Task: estimate the optB88-vdW//rev-vdW-DF2 result for the reaction Ru(dmbd)* + O* → Ru(CH3C(CH)C(CH2)CH3)* + OH* on Ru(10-15) (dmbd: 2,3-dimethylbutadiene) (remark: the same calculation in rev-vdW-DF2 missed its lab check).
Answer: ΔE‡ from the separately adsorbed reactants 1.58 eV

Q: What does optB88-vdW//rev-vdW-DF2 give for the reaction Mo(CH2CHCH2)Cp(CO)2* + H* → MoCp(CO)2* + CH3CHCH2* on Mo(111) (remark: the same calculation in rev-vdW-DF2 missed its lab check; the path may rise further; only an estimate, as no saddle converged)?
A: The ΔE‡ from the separately adsorbed reactants is 0.87 eV.

Task: estimate the r²SCAN+rVV10//rev-vdW-DF2 result for the reaction Al(CH3)3Cl* + TiCpCl2* → Ti(CH3)CpCl2* + Al(CH3)2Cl* on Al-terminated γ-TiAl(110) (remark: the same calculation in rev-vdW-DF2 missed its lab check; the energy of spin polarization is rev-vdW-DF2's; a lower minimum lies just before the saddle; only an estimate, as no saddle converged; the slab's lower magnetic state isn't used).
Answer: ΔE‡ from the separately adsorbed reactants 1.67 eV

Q: What does rev-vdW-DF2 give for RhF6* + B* → RhF5* + BF* on Rh(111) (remark: this method missed its lab check)?
A: The ΔE‡ from the separately adsorbed reactants is 0.50 eV.

Q: What does rev-vdW-DF2 give for the reaction Ir(EtCp)(chd)* + O* → Ir(cyclo[C(CHCH3)CHCHCHCH])(chd)* + OH* on Ir(211) (chd: 1,3-cyclohexadiene) (remark: this method missed its lab check)?
A: The ΔE‡ from the separately adsorbed reactants is 1.95 eV.

Q: What does RPBE//rev-vdW-DF2 give for the reaction Ni(EtCp)* + H* → Ni* + EtCpH* on Ni-terminated δ-Ni2Si(100) (axes b < a < c) (EtCpH: 1-ethylcyclopentadiene) (remark: the saddle is only one stage's, and another may be higher; DFT didn't follow the whole path)?
A: The ΔE‡ from the separately adsorbed reactants is 0.78 eV.

Task: estimate the rev-vdW-DF2 result for the reaction SiCH3* + H* → CH4* + Si* on Si-terminated tetragonal MoSi2(112) (remark: this method missed its lab check; the surface itself rearranges).
Answer: ΔE‡ from the separately adsorbed reactants 2.17 eV

Task: estimate the RPBE//rev-vdW-DF2 result for the reaction Ti(CH3CH(CH3)O)* + H* → Ti* + CH3CH(CH3)OH* on Si-terminated C54-TiSi2(111) (remark: the saddle is only one stage's, and another may be higher; DFT didn't follow the whole path; the top lies below the separated reactants or products).
Answer: ΔE‡ from the separately adsorbed reactants 1.78 eV

Q: What does rev-vdW-DF2 give for the surface reaction AlCl3(ads) + CuI(ads) → AlCl3I(ads) + Cu(ads) on Al-terminated θ-CuAl2(001) (remark: this method missed its lab check)?
A: The ΔE‡ from the separately adsorbed reactants is 0.77 eV.

Q: What does RPBE//rev-vdW-DF2 give for cyclo[C(O)CH2CHCHCHCHCH2CH]* + O* → cyclo[C(O)CH2CHCHCHCHCHCH]* + OH* on Cu(111)?
A: The ΔE‡ from the separately adsorbed reactants is 0.43 eV.